vacancy on an O site near the interface of SiO₂ with polar-face 4H-SiC (structure model 3), 1.1 Å into a-SiO₂ from interface 1, SiO₂/4H-SiC(0001) (Si face), 2 Si neighbors by HSE06 hybrid DFT (remark: one site in one model; one charge is only metastable; this method missed its lab check) -> Franck–Condon level for -1 → 0 above the valence band top of 4H-SiC 2.72 eV, E_relax after vertical transition (-1 → 0) 0.83 eV, configuration coordinate displacement ΔQ for the 0/-1 transition 4.9 amu^½ Å